With HSE06, we obtain for Au substituting for Ag in Sr2YAg2 in P4/mbm (1 in 12) a N(E) within ~0.4 eV of EF of 0.684 states/eV per atom.
Calculations on Ta2Nb3Au in Cmmm with PBEsol yield a cell volume per atom of 17.4 Å^3/atom.
Calculations on the Ag_{Ni} defect in L12 PtNi3 in Pm-3m (1-in-24 replacement) with PBEsol yield a N(E) within ~0.4 eV of EF of 1.481 states/eV per atom, a spin polarization near the Fermi level of -50.83 %, a cell spin magnetic moment of 18.49 μB and a max. atomic spin moment ms of 0.763 μB.
Calculations on Mn2Co4PdPtNi8 in I-42m with r²SCAN-L (remark: doubtful: it includes the strain energy of another functional's geometry) yield a heat of formation of -0.01 eV/atom.
Calculations on NiZrGeAs in P4/nmm with PBEsol yield an elastic constant C33 of 210.9 GPa, an elastic constant C44 of 99.49 GPa, an isotropic Poisson ratio (VRH) of 0.254, a longitudinal acoustic velocity (polycrystalline average) of 5.691 km/s, a transverse sound velocity vt of the polycrystalline aggregate of 3.267 km/s and a Debye temperature from elastic wave velocities of 431.4 K.
With optB88-vdW, we obtain for Ti4Nb4Mo4Co3Cu in P-43m a N(E) within ~0.4 eV of EF of 0.818 states/eV per atom.
Calculations on the (110) surface of YbHg in Pm-3m (10.4 Å film) with r2SCAN yield a calculated band gap of 0.00 eV.
Calculations on a (10-10)-oriented film of Sr2Ag6Sn (film thickness ~10 Å, plane indexed on the ordered lattice, Cu replacing the outermost Ag atoms) with HSE06 yield a calculated band gap of 0.00 eV.
With HSE06, we obtain for the Ga_{Al} defect (site 2 of 5) in La2AuAl7 in P4mm (1-in-28 replacement) a ΔE_sub of -0.34 eV.
With RPA@r²SCAN, we obtain for V3Cr5 in Im-3m a heat of formation of -0.08 eV/atom.
Calculations on the W_{Ta} defect in tantalum digermanide in P3212 (1-in-9 replacement) with r2SCAN yield a ΔE_sub of 1.21 eV.
With LDA, we obtain for the Ga_{Zn} defect (site 3 of 3) in YZn12 in C2/m (1-in-24 replacement) a N(E) within ~0.4 eV of EF of 0.217 states/eV per atom.
Calculations on the Hf2ZrC2N (11-20) surface in P-3m1 (6.5 Å thick film) with PBEsol yield a surface energy γ of 3.47 J/m2.
With TM, we obtain for the Ge_{As} defect (site 2 of 2) in In7P3As4 in R3 (1-in-8 replacement) (remark: doubtful: it includes the strain energy of another functional's geometry) a ΔE_sub of 1.34 eV.
Calculations on the (100) surface of YRh2Zn4 in P42/mnm (3.7 Å film) with r²SCAN+SOC yield a N(E) within ~0.2 eV of EF of 0.359 states/eV per atom.
Calculations on the (111) surface of Cs2ThCl6 in Fm-3m (12.3 Å film) with r²SCAN+rVV10 yield a surface energy γ of 0.13 J/m2.